Calculated properties

crystal & space group & system & theory & mean atomic volume [Å³ per atom] \\
\hline
LiNiOS & R3m, rhombohedral & at 8 GPa & PBEsol & 10.1 \\